At the PBEsol ΔSCF on r2SCAN+rVV10 geometries level, an F atom (in F4Ta; bonded to Ta, and to Hf of the surface; F-Ta 2.00 Å, F-surface Hf 2.20 Å) of reacted TaF5 (split into F4Ta (on Hf and O) and F (on Hf)) on clean monoclinic HfO2(-111) slab (at a coverage of 0.76/nm²) (remark: its lab check passed, but had no case like this; other products may be lower) shows a core-level F 1s binding energy (from the vacuum level of the adsorbate-free surface, calibrated to one measured line) of 690.70 eV.
At the r2SCAN ΔSCF level, a defect pair of a zinc-for-aluminum substitution and a zirconium-for-aluminum substitution (Zn_Al–Zr_Al) in Al1 N1 (charge 0, atom: Zn with 4 N at 2.00 to 2.06 Å, part of the defect) (remark: such values missed their lab check, which had only other elements) shows a core-level Zn 2p binding-energy shift (relative to Zn on Al's site at charge -1) of 0.63 eV, an initial-state part of the Zn 2p shift (relative to Zn on Al's site at charge -1) of 0.71 eV and a final-state (screening) part of the Zn 2p shift (relative to Zn on Al's site at charge -1) of -0.08 eV.
At the PBEsol ΔSCF on r2SCAN+rVV10 geometries level, a surface O atom (bonded to Si, and to In of the adsorbate; level with the adsorbate-free surface's top heavy atom) beside the adsorbed product of the step O-H* + InMe3 → O-InMe2* + CH4 on Si0.5Ge0.5(100) with Si–OH and Ge–H on every dimer, alternating sides along the dimer row (at a coverage of 0.82/nm²) (remark: its lab check passed, but had no case like this; one random arrangement of the alloy; the product may have lower forms) shows a core-level O 1s binding energy (from the vacuum level of the adsorbate-free surface, calibrated to one measured line) of 534.39 eV.
According to LAK with a full core hole on r2SCAN geometries, an O atom (neighbours Zn at 2.02 Å (which has 4 O), Zn at 2.02 Å (4 O), Zn at 2.05 Å (4 O), In at 2.15 Å (5 O); 1.66 Å from the defect) at an O vacancy (charge +2; the missing O was bonded to 1 In and 3 Zn; nearest metals Zn at 1.8 Å, In at 2.5 Å, Zn at 2.5 Å, Zn at 2.6 Å and In at 3.3 Å) in indium zinc oxide (amorphous, 1 In per 2 Zn) (broadening width 1 eV, energies corrected to reproduce the experimental peak in ZnO) (remark: not checked against measurements; a learned potential made the glass; includes a lasting rearrangement of the glass) has a peak cross-section of the O K-edge absorption (1st of 3 peaks) of 0.83 Mb, a peak cross-section of the O K-edge absorption (2nd of 3 peaks) of 0.84 Mb and a peak cross-section of the O K-edge absorption (3rd of 3 peaks) of 0.40 Mb.
According to r2SCAN + T-matrix and Boltzmann transport, an aluminum interstitial (Al_i) in corundum-type Ga2O3 (defects of charge +3 at 1×10²⁰ cm⁻³, no scattering by free electrons or holes, mean over crystal directions) (remark: this method missed its lab check on dopants that give free carriers; the defect's scattering is probably a little low) has a lattice thermal conductivity at 200 K of 18.0 W/(m K), a lattice thermal conductivity at 400 K of 9.40 W/(m K) and a lattice thermal conductivity at 600 K of 6.55 W/(m K).
At the r2SCAN+rVV10 level, a single Ti atom on pristine α-Al2O3(0001) shows a distance to the nearest O atom (at the easiest hop's saddle) of 2.04 Å, a height above the clean surface's outermost atom (at the easiest hop's saddle) of 1.45 Å, a Bader charge (at the easiest hop's saddle) of 0.99 e and a magnitude of its Hirshfeld spin moment (at the easiest hop's saddle) of 1.97 μB.
According to r2SCAN with HSE06 band edges, interstitial Co in B-Nb2O5 [C2/c] (remark: a lower state may be missing; such peaks were too low in GaN) has an emission peak if radiative (electron capture at charge +4) of 2.26 eV.
At the r2SCAN+rVV10 level, the ligand transfer F* + Ga(NMe2)3 → NMe2* + GaF(NMe2)2, which hands NMe2 to a top In atom (originally bonded to 6 F) on (01-12) InF3 surface (surface area of 1.17 nm² per cell) (remark: this method missed its lab check on barriers; a higher saddle may lie on the way; a lower path may exist; its electronic state is in doubt; the saddle may be that of another motion) shows a reverse barrier (from an intermediate) of 1.09 eV.